Crystal & Symmetry & Case & Method & Remark & Result \\
\hline
monoclinic HfO₂ & - & pair made of lutetium at the hafnium position and niobium at the hafnium position, charge +1, spin 1/2, about C1 symmetry, nucleus: O with 3 Hf at 2.06 to 2.16 Å, 2.65 Å from the atom with the most spin & HSE06 & - & isotropic ¹⁷O hyperfine coupling a -12.0 MHz; axial ¹⁷O hyperfine coupling b (A∥ = a + 2b) -12.3 MHz; net spin on the atom (in its Voronoi cell) 0.071 electrons; net s spin on the atom (in its PAW sphere) 0.002 electrons; net p spin on the atom (in its PAW sphere) 0.064 electrons \\
HfZrO4 & Pc & Ta on Hf's site next to Y on Zr's site, polar orthorhombic phase, Hf and Zr in alternate (001) planes, charge +1, spin 1/2, about C1 symmetry, nucleus: O with 2 Hf at 2.05 to 2.28 Å and 1 Zr at 2.17 Å, 2.39 Å from the atom with the most spin & HSE06 & a lower, rearranged state exists & isotropic ¹⁷O hyperfine coupling a -35.2 MHz; axial ¹⁷O hyperfine coupling b (A∥ = a + 2b) -41.9 MHz; quadrupole coupling eQVzz/h of ¹⁷O -4.15 MHz; field-gradient asymmetry η 0.46; net spin on the atom (in its Voronoi cell) 0.254 electrons; net s spin on the atom (in its PAW sphere) 0.006 electrons \\